Calculated properties

| Formula | Space group | Functional | Magnetization M [μ_B/atom] |
|---|---|---|---|
| TiCrMo2C2N2 | P-3m1 | DFT (PBEsol) | 0.08 |